Calculated properties

[transition-state theory on HSE06-D3(BJ)//r2SCAN+rVV10] amorphous SiO2 with 4.1 OH per nm², reaction O-H* + Mo(C6H6)2 → O-Mo(C6H6)(C6H6·H)* at a full inhibitor layer of acetic acid (bound by AcOH + OH* → C2H3O2* + H2O; 3.4 per nm²), less one molecule per cell,, 1.45 nm² cell, gas at 10 Pa (remark: not checked against measurements; a spectator ligand has slipped on or left its metal; a structure isn't fully relaxed; an unconfirmed saddle; one patch of a glass that a learned potential made; the product can fall back, so it assumes a further step that takes 1 s; the slab has a lower form; with estimated vibrations): log10 of the net rate per site in s⁻¹, ignoring competing reactions (150 °C) = -22.1, log10 of the net rate per site in s⁻¹, ignoring competing reactions (250 °C) = -20.6, log10 of the net rate per site in s⁻¹, ignoring competing reactions (350 °C) = -19.5
[r²SCAN] low-density amorphous InGaZnO4 (4.75 g/cm³), O atom (bonded to 1 In, 1 Ga and 1 Zn; 3.24 Å from the defect) at interstitial H (charge -1; as a hydroxyl; nearest metals Zn at 2.4 Å, In at 2.7 Å, In at 2.8 Å, Zn at 2.9 Å and In at 2.9 Å) (remark: not checked against measurements; a learned potential made the glass; metals trap two of the electrons, and in HSE06 such forms are almost never as stable as charge +1; includes a lasting rearrangement of the glass; without the cell's charged background, about 0.2 eV higher per unit of positive charge; with the core hole its sign may differ): initial-state O 1s binding-energy shift (relative to its element's mean in the defect-free film) = -0.40 eV, initial-state O 1s binding-energy shift (relative to the same atom without the defect) = -0.38 eV